Simulation summary

At the r2SCAN+rVV10 level, C$_{12}$H$_{16}$N$_4$Na (space group C2/c) shows a minimum nitrogen–hydrogen bond distance d$_{min}$ of 1.01 Å, a minimum carbon–hydrogen bond distance d$_{min}$ of 1.08 Å, a minimum carbon–nitrogen bond distance d$_{min}$ of 1.35 Å, a nearest-neighbour C–C distance of 1.37 Å and a minimum sodium–nitrogen bond distance d$_{min}$ of 2.42 Å. According to r2SCAN+U, LiAgCoF$_6$ (space group C2/c) has a minimum cobalt–fluorine bond distance d$_{min}$ of 1.85 Å, a minimum lithium–fluorine bond distance d$_{min}$ of 1.94 Å and a minimum silver–fluorine bond distance d$_{min}$ of 2.10 Å. At the r2SCAN level, Sr$_4$SnP (space group P4/mmm) shows a minimum strontium–phosphorus bond distance d$_{min}$ of 3.24 Å and a minimum strontium–tin bond distance d$_{min}$ of 3.38 Å. According to r2SCAN, MnVSe$_3$ (space group P2$_1$/m) has a minimum vanadium–selenium bond distance d$_{min}$ of 2.42 Å and a minimum manganese–selenium bond distance d$_{min}$ of 2.55 Å. According to r2SCAN, Ca$_5$Ge$_2$As (space group I4/mcm) has a nearest-neighbour Ge–Ge distance of 2.60 Å, a minimum calcium–germanium bond distance d$_{min}$ of 3.06 Å and a minimum calcium–arsenic bond distance d$_{min}$ of 3.23 Å. At the r2SCAN+rVV10 level, Cu$_2$VS$_4$ (space group P-42m) shows a minimum vanadium–sulfur bond distance d$_{min}$ of 2.17 Å and a minimum copper–sulfur bond distance d$_{min}$ of 2.26 Å. At the r2SCAN level, LiPu$_2$N$_3$ (space group Immm) shows a minimum lithium–nitrogen bond distance d$_{min}$ of 2.22 Å and a minimum plutonium–nitrogen bond distance d$_{min}$ of 2.28 Å. At the r2SCAN level, Cs2AgF6 (space group I4/mmm) shows a minimum silver–fluorine bond distance d$_{min}$ of 1.93 Å and a minimum cesium–fluorine bond distance d$_{min}$ of 3.14 Å. At the r2SCAN level, Sr5TaN4F2 (space group Amm2) shows a minimum tantalum–nitrogen bond distance d$_{min}$ of 1.96 Å, a minimum strontium–nitrogen bond distance d$_{min}$ of 2.44 Å and a minimum strontium–fluorine bond distance d$_{min}$ of 2.53 Å. At the r2SCAN+rVV10 level, Rb$_5$HfS$_4$ (space group Pmmn) shows a minimum hafnium–sulfur bond distance d$_{min}$ of 2.40 Å and a minimum rubidium–sulfur bond distance d$_{min}$ of 3.29 Å. According to r2SCAN, Ba4Zn3Ga2 (space group C2/m) has a minimum zinc–gallium bond distance d$_{min}$ of 2.62 Å, a nearest-neighbour Zn–Zn distance of 2.64 Å and a minimum barium–gallium bond distance d$_{min}$ of 3.44 Å. According to r2SCAN, V$_4$MnIr$_5$ (space group P4/mmm) has a minimum vanadium–iridium bond distance d$_{min}$ of 2.59 Å and a minimum manganese–iridium bond distance d$_{min}$ of 2.71 Å. According to r2SCAN, monoclinic CoFeTe4 (space group P21/c) has a minimum cobalt–tellurium bond distance d$_{min}$ of 2.62 Å and a minimum iron–tellurium bond distance d$_{min}$ of 2.67 Å. At the r2SCAN level, K$_2$AmO$_3$ (space group C2/m) shows a minimum americium–oxygen bond distance d$_{min}$ of 2.23 Å and a minimum potassium–oxygen bond distance d$_{min}$ of 2.60 Å. At the r2SCAN level, Y$_5$AlSi$_2$ (space group I4/mcm) shows a nearest-neighbour Si–Si distance of 2.79 Å, a minimum yttrium–silicon bond distance d$_{min}$ of 2.94 Å and a minimum yttrium–aluminum bond distance d$_{min}$ of 3.23 Å. According to r2SCAN, HfFeCoGa (space group F-43m) has a minimum hafnium–cobalt bond distance d$_{min}$ of 2.62 Å. According to r2SCAN, Ba2AlGe (space group P21/m) has a minimum aluminum–germanium bond distance d$_{min}$ of 2.66 Å and a minimum barium–germanium bond distance d$_{min}$ of 3.48 Å. According to r2SCAN+rVV10, Ba2TaO4 (space group C2/m) has a minimum tantalum–oxygen bond distance d$_{min}$ of 1.97 Å and a minimum barium–oxygen bond distance d$_{min}$ of 2.83 Å. According to r2SCAN, MgZr$_2$C (space group R3m) has a minimum zirconium–carbon bond distance d$_{min}$ of 2.28 Å and a nearest-neighbour Mg–Mg distance of 3.33 Å. At the r2SCAN level, La$_2$Nb$_2$Ge$_2$N (space group I4/mmm) shows a minimum niobium–nitrogen bond distance d$_{min}$ of 2.13 Å, a minimum lanthanum–nitrogen bond distance d$_{min}$ of 2.75 Å and a minimum niobium–germanium bond distance d$_{min}$ of 2.86 Å. According to r2SCAN+U, Rb$_2$MgCrF$_6$ (space group I4/mmm) has a minimum magnesium–fluorine bond distance d$_{min}$ of 1.96 Å, a minimum chromium–fluorine bond distance d$_{min}$ of 2.00 Å and a minimum rubidium–fluorine bond distance d$_{min}$ of 2.86 Å. At the r2SCAN+rVV10 level, Ba$_8$As$_3$P$_2$ (space group P2/m) shows a minimum barium–phosphorus bond distance d$_{min}$ of 3.08 Å and a minimum barium–arsenic bond distance d$_{min}$ of 3.16 Å.